A neutral Sn interstitial in Zr3Nb2Sn3 (space group P63/mcm) (32-atom cell) was studied in LDA, where its average DOS within approximately ±0.4 eV of the Fermi level equals 0.599 states/eV per atom.
Vac<sub>Fe</sub>[0] in tetragonal FeAl<sub>5</sub> (space group No. 140) (periodic cell with 24 atoms) was studied in TM, where its average DOS within approximately ±0.4 eV of the Fermi level equals 0.500 states/eV per atom.